With transition-state theory on rev-vdW-DF2//r2SCAN+rVV10, we obtain for bis(diethylamino)silane adsorbed on a full inhibitor layer of (dimethylamino)trimethylsilane (bound by SiMe3(NMe2) → SiC5H14N* + ½ H2; 1.9 per nm²), less one molecule per cell, on bare Ru(0001) (1.57 nm² cell) (remark: not checked against measurements; the inhibitors move aside, over an unknown barrier; with estimated vibrations) a Arrhenius activation energy of molecular desorption (250 °C) of 3.32 eV, a log10 of the rate constant of molecular desorption in s⁻¹ (150 °C) of -19.1, a log10 of the rate constant of molecular desorption in s⁻¹ (250 °C) of -11.5 and a log10 of the rate constant of molecular desorption in s⁻¹ (350 °C) of -6.4. With transition-state theory on HSE06-D3(BJ)//r2SCAN+rVV10, we obtain for methoxo(methyl)bis(methylcyclopentadienyl)hafnium adsorbed on a full inhibitor layer of acetic acid (bound by AcOH + OH* → C2H3O2* + H2O; 3.4 per nm²), less one molecule per cell, on a-SiO2 with an OH site density of 4.1 sites/nm² (slab cell with a surface area of 1.45 nm²) (remark: not checked against measurements; one patch of a glass that a learned potential made; the slab has a lower form; with estimated vibrations) a Arrhenius activation energy of molecular desorption (250 °C) of 1.00 eV, a log10 of the rate constant of molecular desorption in s⁻¹ (150 °C) of 6.8, a log10 of the rate constant of molecular desorption in s⁻¹ (250 °C) of 9.1 and a log10 of the rate constant of molecular desorption in s⁻¹ (350 °C) of 10.7. Calculations on (1,3-cyclohexadiene)(p-cymene)ruthenium adsorbed on a-Si3N4 with 4.3 NH2/nm² and 4.3 NH/nm² (slab cell with a surface area of 1.16 nm²) with transition-state theory on ωB97M-V//r2SCAN+rVV10 (remark: not checked against measurements; one patch of a glass that a learned potential made; the slab has a lower form) yield a Arrhenius activation energy of molecular desorption (250 °C) of 1.06 eV, a log10 of the rate constant of molecular desorption in s⁻¹ (150 °C) of 5.6, a log10 of the rate constant of molecular desorption in s⁻¹ (250 °C) of 8.1, a log10 of the rate constant of molecular desorption in s⁻¹ (350 °C) of 9.7 and a log10 of the rate constant of molecular desorption in s⁻¹ (450 °C) of 10.9. Calculations on 1-octanethiol adsorbed on bare W(110) (1.48 nm² cell) with transition-state theory on rev-vdW-DF2//r2SCAN+rVV10 (remark: this method missed its lab check on desorption) yield a Arrhenius activation energy of molecular desorption (250 °C) of 2.25 eV, a log10 of the rate constant of molecular desorption in s⁻¹ (150 °C) of -6.7, a log10 of the rate constant of molecular desorption in s⁻¹ (250 °C) of -1.5, a log10 of the rate constant of molecular desorption in s⁻¹ (350 °C) of 1.9 and a log10 of the rate constant of molecular desorption in s⁻¹ (450 °C) of 4.4. Calculations on (dimethylamino)dimethyl(octyl)silane adsorbed on a-Al2O3 with an OH site density of 7.2 sites/nm² (slab cell with a surface area of 2.22 nm²) with transition-state theory on r2SCAN+rVV10 (remark: not checked against measurements; crowded by its periodic images; one patch of a glass that a learned potential made; the slab has a lower form) yield a Arrhenius activation energy of molecular desorption (250 °C) of 1.60 eV, a log10 of the prefactor of molecular desorption in s⁻¹ (250 °C) of 22.6, a log10 of the rate constant of molecular desorption in s⁻¹ (150 °C) of 3.5, a log10 of the rate constant of molecular desorption in s⁻¹ (250 °C) of 7.2, a log10 of the rate constant of molecular desorption in s⁻¹ (350 °C) of 9.7 and a log10 of the rate constant of molecular desorption in s⁻¹ (450 °C) of 11.4.